SiC [P3m1], +2% uniaxial strain along [0001] by RPBE => computed smallest direct gap 2.906 eV [observed: unstrained SiC (3C, F-43m): smallest direct gap 6.0 eV (298 K)]
ordered In₀.₂₅Ga₀.₇₅Te [P3m1], -1% uniaxial strain along [1-100] by HSE06@PBE => computed smallest direct gap 0.902 eV
CuBiPCl [Pmn2₁] by HSE => computed smallest direct gap 1.326 eV
ZrSn₃S₈ [C2/m] by PBE0@PBE => computed smallest direct gap 2.235 eV